Calculated properties

| formula | symmetry | method | result | observed |
|---|---|---|---|---|
| rhombohedral ErSiO | R-3m, rhombohedral | r2SCAN+rVV10 | calculated density 7.07 g cm⁻³; energy above the convex hull of competing phases -6 meV atom⁻¹ | - |
| monoclinic Sc5Se5S2 | C2/m, monoclinic | r2SCAN | calculated density 4.44 g cm⁻³; energy above the convex hull of competing phases 74 meV atom⁻¹; E_coh per atom 5.19 eV atom⁻¹; total density of states (TDOS) at E_F 0.20 per eV per atom | - |
| orthorhombic Ni7Sr3N4 | Immm, orthorhombic | PBEsol | calculated density 5.64 g cm⁻³; energy above the convex hull of competing phases 42 meV atom⁻¹; total density of states (TDOS) at E_F 0.75 per eV per atom | - |
| triclinic BiLaSrBaO6 | P-1, triclinic | r2SCAN | calculated density 6.73 g cm⁻³; energy above the convex hull of competing phases 11 meV atom⁻¹; E_coh per atom 5.30 eV atom⁻¹ | - |
| rocksalt LaS | Fm-3m, cubic | r2SCAN | calculated density 5.56 g cm⁻³; energy above the convex hull of competing phases -132 meV atom⁻¹; E_coh per atom 5.88 eV atom⁻¹; total density of states (TDOS) at E_F 0.59 per eV per atom | density 5.61 g/cm³ (cubic, 298 K), cohesive energy 281 kcal/mol (298 K) |
| CaMg5Sb4 | P-3m1 | r2SCAN+rVV10 | calculated density 3.99 g cm⁻³; energy above the convex hull of competing phases 5 meV atom⁻¹; E_coh per atom 2.93 eV atom⁻¹ | - |
| Si2(CN2)N2 | Pba2 | r2SCAN+rVV10 | calculated density 2.32 g cm⁻³; energy above the convex hull of competing phases 96 meV atom⁻¹; E_coh per atom 6.03 eV atom⁻¹ | - |
| orthorhombic Pt5Fe | Cmmm, orthorhombic | r2SCAN | calculated density 19.16 g cm⁻³; energy above the convex hull of competing phases -3 meV atom⁻¹; E_coh per atom 5.73 eV atom⁻¹; total density of states (TDOS) at E_F 0.71 per eV per atom | - |
| monoclinic Zn2CaF6 | C2/m, monoclinic | r2SCAN | calculated density 3.88 g cm⁻³; energy above the convex hull of competing phases 37 meV atom⁻¹; E_coh per atom 4.25 eV atom⁻¹ | - |
| monoclinic P2Se5 | P2_1/c, monoclinic | r2SCAN+rVV10 | calculated density 4.05 g cm⁻³; energy above the convex hull of competing phases 25 meV atom⁻¹; E_coh per atom 2.97 eV atom⁻¹ | - |
| orthorhombic Al2PbO4 | Ama2, orthorhombic | r2SCAN | calculated density 5.42 g cm⁻³; energy above the convex hull of competing phases 6 meV atom⁻¹; E_coh per atom 5.77 eV atom⁻¹ | Al2PbO4 (P21): density 5640 kg/m³ |
| orthorhombic Fe4Mn | Fmmm, orthorhombic | revTPSS | calculated density 8.54 g cm⁻³; total density of states (TDOS) at E_F 0.97 per eV per atom | - |
| monoclinic MnAgO2 | C2/m, monoclinic | r2SCAN+U | calculated density 6.42 g cm⁻³; energy above the convex hull of competing phases -12 meV atom⁻¹ | - |
| olivine-type Mg2SiS4 | - | r2SCAN | calculated density 2.44 g cm⁻³; energy above the convex hull of competing phases -45 meV atom⁻¹; E_coh per atom 4.16 eV atom⁻¹ | - |
| LaCrTeO6 | P-31c | r2SCAN+U | calculated density 5.70 g cm⁻³; energy above the convex hull of competing phases -32 meV atom⁻¹ | - |
| orthorhombic Ti3Pb2O8 | Cmc2_1, orthorhombic | r2SCAN | calculated density 6.13 g cm⁻³; energy above the convex hull of competing phases 82 meV atom⁻¹; E_coh per atom 5.91 eV atom⁻¹ | - |